Simulation summary

formula	symmetry	functional	remark	mixing enthalpy with respect to F-43m SiC and F-43m TiC [meV/atom]
TiSiC2	P-4m2	DFT-r2SCAN	doubtful: it includes the strain energy of another functional's geometry	175.7